When orthorhombic Pt2NiGe2 (Amm2, No. 38) (pressurized to 2.5 GPa) is calculated with r²SCAN, the N(E) within ~0.2 eV of EF is 0.393 states/eV per atom.

When orthorhombic Ru3Ni (Cmc21, No. 36) (under uniaxial strain of -3% in the [001] direction, other dimensions fixed) is calculated with r²SCAN+rVV10, the N(E) within ~0.2 eV of EF is 0.981 states/eV per atom.

When tetragonal ordered Nb0.5Ta0.5C (P4/mmm, No. 123) is calculated with DFT-LDA, the N(E) within ~0.2 eV of EF is 0.339 states/eV per atom and the mean Fermi velocity ⟨vF⟩ is 8.544 10⁵ m/s.

When trigonal In2NP (P3m1, No. 156) ((10-10) biaxial strain, ε = +0.8%) is calculated with GGA-PBEsol, the N(E) within ~0.2 eV of EF is 0.131 states/eV per atom, the energy relative to the unstrained structure is 1.101 meV/atom and the mean biaxial stress (tension positive) is 1.146 GPa.

When rock-salt zirconium(IV) carbide (Fm-3m, No. 225) is calculated with GGA-PBEsol, the N(E) within ~0.2 eV of EF is 0.153 states/eV per atom and the mean Fermi velocity ⟨vF⟩ is 5.600 10⁵ m/s.

We ran PBE+D3(BJ) on monoclinic VSnS4 (P2/m, No. 10) (uniaxial strain ε = +1.6% along [001]) and found that its N(E) within ~0.2 eV of EF is 0.462 states/eV per atom, its spin polarisation near the Fermi level is 56.33 %, its maximum site-projected spin moment is 0.792 Bohr magnetons, its energy relative to the unstrained structure is 1.953 meV/atom and its uniaxial normal stress (compression negative) is 2.026 GPa.

We ran GGA-PBEsol on tetragonal ScYN2 (I41/amd, No. 141) (at the lattice parameters of ScInN2) and found that its N(E) within ~0.2 eV of EF is 0.022 states/eV per atom.

We ran DFT-LDA on tetragonal AgIn (P4/mmm, No. 123) ((100) biaxial strain, ε = +0.5%) and found that its N(E) within ~0.2 eV of EF is 0.332 states/eV per atom and its mean Fermi velocity ⟨vF⟩ is 11.86 10⁵ m/s.

When tetragonal NiW (P4/mmm, No. 123) is calculated with AM05+SOC, the N(E) within ~0.2 eV of EF is 0.914 states/eV per atom.

When Hf4CN3 (I4/mmm) (at 16 GPa) is calculated with DFT-LDA, the N(E) within ~0.2 eV of EF is 0.248 states/eV per atom.

We ran revPBE+D3(BJ) on hcp La (P63/mmc) (-0.8% biaxial strain in the (0001) plane) and found that its N(E) within ~0.2 eV of EF is 1.760 states/eV per atom, its mean Fermi velocity ⟨vF⟩ is 3.944 10⁵ m/s, its energy relative to the unstrained structure is 0.640 meV/atom and its mean biaxial stress (tension positive) is -0.447 GPa.

We ran GGA-PBE on hexagonal ordered Pt2Ge0.5Si0.5 (P-6m2, No. 187) and found that its N(E) within ~0.2 eV of EF is 0.442 states/eV per atom.

We ran RPBE on tetragonal YPdGaO4 (I4mm, No. 107) (remark: doubtful) and found that its N(E) within ~0.2 eV of EF is 0.123 states/eV per atom.

When rhombohedral HgPbO3 (R32, No. 155) (at the lattice parameters of HgGeO3) is calculated with GGA-PBE (remark: doubtful), the N(E) within ~0.2 eV of EF is 0.101 states/eV per atom.

We ran r²SCAN on MnZn3 (Pm-3m) (remark: not the ground state) and found that its N(E) within ~0.2 eV of EF is 0.456 states/eV per atom, its mean Fermi velocity ⟨vF⟩ is 6.673 10⁵ m/s, its spin polarisation near the Fermi level is -40.15 % and its maximum site-projected spin moment is 3.417 Bohr magnetons. In experiments on MnZn3 (α), the ordered moment is 2.5 μB (for Mn, neutron diffraction).

We ran r²SCAN on tetragonal Ti2Cd (I4/mmm, No. 139) and found that its N(E) within ~0.2 eV of EF is 0.569 states/eV per atom.